crystal  space group  system  theory  remark  result
zinc indium gallium oxide ZnInGaO4  R3m  Sn incorporated on the Zn sublattice, ordered cell, defect charge +2, defect density 1e20 cm⁻³, scattering by free carriers not included  HSE06 (partly with r²SCAN force constants) + T-matrix and Boltzmann transport  the same calculation in r2SCAN missed its lab check on dopants that give free carriers; the defect's scattering is probably a little low; the real, disordered material conducts heat much less well  lattice thermal conductivity perpendicular to the c axis at 300 K 24.2 W m-1 K-1; κ_ph(300 K) along c 17.7 W m-1 K-1
monoclinic HfO2  -  Mg incorporated on the Hf sublattice neighboring Si incorporated on the Hf sublattice, charge -2, C1 symmetry, atom: the defect's Si, with 4 O as neighbours  r2SCAN  -  Einstein wavenumber ν̃_E in the stiffest direction with the remaining atoms held fixed 648 1/cm; ν̃_E (intermediate-stiffness axis, all other atoms fixed) 620 1/cm; Einstein wavenumber along the softest principal axis (all other atoms fixed) 519 1/cm
amorphous SiO2 surface with an OH density of 4.1 nm⁻²  -  MoCl5 adsorbed on a full inhibitor layer of pinacolborane (bound by HBpin + H* → BC6H12O2* + H2; 2.8 per nm²), surface cell area 1.45 nm²  transition-state theory on r²SCAN+rVV10  not checked against measurements; one patch of a glass that a learned potential made; the reference layer relaxed to a lower form; the slab has a lower form; with estimated vibrations  Arrhenius activation energy of molecular desorption at 400 °C 0.48 eV; log10(ν_des / s⁻¹) for desorption of the intact molecule at 400 °C 16.5; log10(k_des/s⁻¹) for molecular desorption at 250 °C 11.9; log10(k_des/s⁻¹) for molecular desorption at 400 °C 13.0
clean Ru(0001)  -  reaction [C5H9O2]* + Hf(NMe2)4 → NMe2* + [C5H9O2]Hf(NMe2)3* (Hf(NMe2)4 = tetrakis(dimethylamido)hafnium) at a full inhibitor layer of pivalic acid (bound by tBuCOOH → C5H9O2* + ½ H2; 3.8 per nm²), 1.57 nm² slab cell, gas phase at 10 Pa  transition-state theory on r²SCAN+rVV10  not checked against measurements; with estimated vibrations  base-10 logarithm of the Arrhenius A factor for reaction from the adsorbed precursor state in s⁻¹ at 250 °C 8.6; lg(k/s⁻¹) for the reaction starting from the adsorbed state, 250 °C -10.8
clean Mo(110)  -  inhibitor layer of thiophene (bound by thiophene → C4H4S*), surface cell area 1.54 nm²  RPBE//r²SCAN+rVV10  r2SCAN+rVV10 missed its lab check on layers' densities and losses; a denser layer of further products may form  saturated surface coverage, with filling stopped when sites run out or the energy gain per further molecule is more than 2.0 eV below that of the first 2.6 molecules per nm²
otherwise H-passivated (110) surface of Si  -  band of the bend of SiH bonded to three Si (4 modes per cell) at the reacting site before the step SiH2Cl2(g) → SiH2Cl* + Cl* (at two bonded surface atoms (bare Ge and bare Ge)), 1.3 nm² surface cell  r²SCAN+rVV10  -  lowest harmonic frequency in the band 618 1/cm; highest harmonic frequency in the band 635 1/cm